Computed values

- β-boron trioxide: DFT (r2SCAN) rms displacement along one axis at 298 K (B) 0.056 Å, rms displacement along one axis at 298 K (O) 0.058 Å
- tetragonal Zn2Pd6Ni (space group P4_2/mnm, #136): r2SCAN+SOC magnetic anisotropy constant -0.044 MJ/m³, magnetic anisotropy energy -0.035 meV per magnetic atom
- Mn2PdS4 (space group C2/m): r2SCAN+SOC magnetic anisotropy constant 0.098 MJ/m³, magnetic anisotropy energy 0.037 meV per magnetic atom
- NiRh2Pd2 (space group P-3m1): r2SCAN+SOC orbital moments (spins along c, Rh) 0.068 μB, orbital moments (spins along a, Rh) 0.070 μB, orbital moments (spins along a, Pd) 0.035 μB
- monoclinic Zn3Ir2Sr2 (space group C2/m, #12): DFT (r2SCAN) field gradient Vzz (Ir) 25.1 ×10²¹ V/m², field gradient's asymmetry (Ir) 0.56
- Ti2TaIr (space group P42/mmc), 193Ir Mössbauer spectrum: DFT (r2SCAN) quadrupole splitting (Ir) -1.44 mm/s, field gradient Vzz (Ir) -8.45 ×10²¹ V/m², field gradient's asymmetry (Ir) 0.80
- brownmillerite Sr2In2O5 (space group Ima2), interstitial Sr, in the growth that favours it most: r2SCAN with HSE06 band edges (remark: further charges may be stable) formation energy with Fermi level in mid gap 0.95 eV
- cobalt triphosphide skutterudite, interstitial H atom (H_i): hybrid DFT (HSE06) transition level above valence band (0/-1) 0.00 eV, transition level below conduction band (0/-1) 0.19 eV
- tetragonal Au2Y2La (space group P4/mbm, #127): DFT (r2SCAN) field gradient Vzz (Au) -22.1 ×10²¹ V/m², field gradient's asymmetry (Au) 0.33, quadrupole coupling size (Au) 292 MHz, highest NQR line (Au) 149 MHz
- hexagonal AuSc4SiC2 (space group P-6m2, #187): DFT (r2SCAN) field gradient Vzz (Au) 26.8 ×10²¹ V/m², field gradient's asymmetry (Au) 0.00, quadrupole coupling size (Au) 354 MHz, highest NQR line (Au) 177 MHz
- η-Ta2N3 (space group Pnma), holes: HSE06+SOC highest power factor over relaxation time (300 K) 0.72 ×10¹⁰ W/(m K² s)
- monoclinic NbCuO3 (space group C2/m, #12), substitutional Ti on the Nb site (Ti_Nb), Wyckoff site 4h, x = 0, y = 0.2, z = 0.5, growth conditions giving the lowest defect formation energy: r2SCAN with HSE06 band edges (remark: further charges may be stable) formation energy with Fermi level in mid gap 0.00 eV
- Cu2ZnGeSe2S2 (space group Fmm2): DFT (r2SCAN) rms displacement at 298 K (Cu, a) 0.129 Å, rms displacement at 298 K (Cu, b) 0.117 Å, rms displacement at 298 K (Cu, c) 0.122 Å, rms displacement at 298 K (Zn, a) 0.109 Å, rms displacement at 298 K (Zn, b) 0.108 Å, rms displacement at 298 K (Zn, c) 0.112 Å
- orthorhombic perovskite scandium aluminate, substitutional Cl on the O site (Cl_O), Wyckoff position 4c at (0.46, 0.25, 0.62), growth conditions giving the defect its lowest formation energy: r2SCAN with HSE06 band edges (remark: further charges may be stable) formation energy with Fermi level at valence band top (charge +1) -0.88 eV
- Pbca ZnAs(001) on C2/m Ca3V2O8(100): r2SCAN+rVV10 with HSE06 band edges valence offset (film less substrate) 4.16 eV, conduction offset (film less substrate) 0.07 eV
- bilayer with Bi2Te3 on top of phosphorene: HSE06 with a spin-orbit shift computed lower sheet's gap 1.554 eV, computed upper sheet's gap 0.439 eV
- trigonal OsCrCsO6 (space group P312, #149): DFT (r2SCAN) field gradient Vzz (Os) 8.11 ×10²¹ V/m², field gradient's asymmetry (Os) 0.26, quadrupole coupling size (Os) 169 MHz, highest NQR line (Os) 85.3 MHz
- tetragonal Sc2La2BaO7 (space group P4_2/mnm, #136), La-on-Ba antisite defect (La_Ba), Δμ at the growth limit of lowest defect ΔHf: r2SCAN with HSE06 band edges (remark: further charges may be stable) formation energy with Fermi level at valence band top (charge +1) -3.63 eV
- NaAlW2O8 (space group C2/c): DFT (r2SCAN) rms displacement at 298 K (Na, a) 0.161 Å, rms displacement at 298 K (Na, b) 0.126 Å, rms displacement at 298 K (Na, c) 0.132 Å, rms displacement at 298 K (Al, a) 0.073 Å, rms displacement at 298 K (Al, b) 0.082 Å, rms displacement at 298 K (Al, c) 0.097 Å
- 413 MAX phase Ti4AlN3: HSE06+SOC undoped conductivity over relaxation time (c, 300 K) 86 ×10¹⁸ per Ω m s, undoped conductivity over relaxation time (c, 600 K) 89 ×10¹⁸ per Ω m s, undoped conductivity over relaxation time (c, 900 K) 93 ×10¹⁸ per Ω m s
- Zr5Co4Pt (space group P4/mmm): r2SCAN+SOC magnetic anisotropy constant -0.35 MJ/m³, magnetic anisotropy energy -0.092 meV per magnetic atom
- Hf3NiRhAuAl3 (space group P-6): DFT (r2SCAN) quadrupole coupling size (Au) 288 MHz, highest NQR line (Au) 144 MHz
- Cr2FeNi9 (space group P4/mmm): r2SCAN+SOC magnetic anisotropy constant -0.53 MJ/m³, magnetic anisotropy energy -0.055 meV per magnetic atom
- orthorhombic RhInO3 (space group Pnma, #62): GW (G0W0 from r2SCAN) computed least direct gap 1.69 eV, computed band gap with spin-orbit coupling 1.68 eV, computed least direct gap with spin-orbit coupling 1.68 eV